DFT results

1. indium gallium aluminum oxide (InGa2AlO6) (R3), R3 ordered phase, 23% dissimilar pairs: PBE energy relative to the R3 order with 54% unlike pairs 1.944 meV/atom
2. scandium indium gallium oxide (ScInGa2O6) (R3), R3 ordered phase, 100% dissimilar pairs: MACE-MPA-0 (machine-learned potential) energy relative to the R3 order with 54% unlike pairs -11.35 meV/atom
3. scandium indium aluminum oxide (Sc2InAlO6) (R3), R3 ordered phase, 100% dissimilar pairs: MACE-MPA-0+D3(BJ) (machine-learned potential) energy relative to the R3 order with 54% unlike pairs 10.63 meV/atom